Calculated properties

1. ThOs2Sn (Fm-3m): r2SCAN meta-GGA net magnetic moment μ 0.00 μB/atom